DFT results

| crystal | symmetry | theory | remark | result |
|---|---|---|---|---|
| orthorhombic La₂Au₃Si₃ (lanthanum gold silicide) | Pmmn, No. 59 | r²SCAN | - | density of states at the Fermi energy 0.39 per eV per atom |
| Ca5AgGa2 | I4/mcm | r²SCAN | metallic, and in good metals electrons carry most of the heat | ratio of bulk modulus to shear modulus 3.01; longitudinal sound velocity 3.74 km s⁻¹; vt 1.80 km s⁻¹; average acoustic velocity 2.02 km s⁻¹; ΘD 195 K; κph,min 0.43 W m⁻¹ K⁻¹ |
| K2NaPuO5 | Immm | r²SCAN | - | energy offset ΔE to the next same-spin valence band 0.21 eV |
| monoclinic C₄H₆NiO₆ | P2₁/c, No. 14 | r2SCAN+U+rVV10 | - | ΔHf -0.87 eV per atom |
| Rb2AgBrF3 | Amm2 | r²SCAN | - | cell volume per atom 23.2 Å³ per atom |
| monoclinic intermetallic Ba₈IrPt₂Ag | P2/m, No. 10 | r²SCAN | - | cell volume per atom 44.7 Å³ per atom |
| triclinic CaFe₂NpO₆ (calcium iron neptunium oxide) | P1, No. 1 | r2SCAN+U | - | Np local moment 1.18 Bohr magnetons |
| monoclinic CsKZnI₄ (cesium potassium zinc iodide) | P2₁/m, No. 11 | r2SCAN+rVV10 | - | magnitude of CQ(K) 1.18 MHz; maximum potassium nuclear quadrupole resonance (NQR) frequency 0.647 MHz; EFG Vzz (Zn) -0.40 ×10²¹ V/m²; zinc electric field gradient (EFG) asymmetry parameter 0.81; magnitude of CQ(Zn) 1.18 MHz; maximum zinc nuclear quadrupole resonance (NQR) frequency 0.321 MHz |
| monoclinic ordered Rb₀.₅K₀.₅F₃ | C2/m, No. 12 | HSE | - | computed min. direct gap 2.77 eV |
| orthorhombic intermetallic LaCo₆Zn₆ | Immm, No. 71 | r²SCAN | - | cell volume per atom 14.0 Å³ per atom |
| orthorhombic intermetallic Co₃Ir | Pmm2, No. 25 | r²SCAN | - | density of states at the Fermi energy 0.87 per eV per atom |
| tetragonal intermetallic SrCu₄Ag₈ | I4/mmm, No. 139 | r²SCAN | - | bandwidth of hyperbolic dispersion 0.00 eV; mean imaginary part of the interband dielectric function from 800 to 2500 nm 39 |